Calculated properties

Q: What does PBEsol ΔSCF on r²SCAN geometries give for an added Y atom (bonded to 6 O at 2.16 to 2.46 Å and 1 Al at 3.41 Å; 2.9 Å into the monoclinic HfO2(001) from the electrode's outer plane) at Y on Hf's site (2.9 Å into the monoclinic HfO2(001) from the electrode's outer plane) in a stack of m-phase HfO$_2$(001) contacted on both sides by Ti$_3$AlC(001) (remark: atoms' shifts narrowly missed their lab check; one small model of the interface; the stack's own moments are left out; a final state screened by an electron from the metal, up to 1 eV under the poorly screened one; the oxide's binding energies are probably too high)?
A: The Y 3d core-level shift relative to the free YF$_3$ molecule (solid BE from E$_F$, molecular BE from E$_{vac}$) is -8.35 eV.